Computed values

At the r²SCAN level, Na4Ce3NdS8 (R-3m) shows a distance to the next valence band of its spin of 0.00 eV and a distance to the valence top of the other spin of 0.04 eV. At the r²SCAN level, Cs2RuCl2F4 (Fmmm) shows a distance to the next valence band of its spin of 0.64 eV. According to r²SCAN+U, V4O5F7 (P2_1) has a distance to the next valence band of its spin of 0.00 eV. At the r²SCAN level, Cm(OH)2Cl (P2_1/m) shows a distance to the next valence band of its spin of 0.06 eV.